CsHI₂ (I4/mcm) by OFR2 → theoretical energy gap 3.9 eV
Zr₄RuSi₄ (zirconium ruthenium silicide) (C2/m), +3.6% shear strain between [010] and [001] by DFT (r2SCAN) → theoretical energy gap 0.0 eV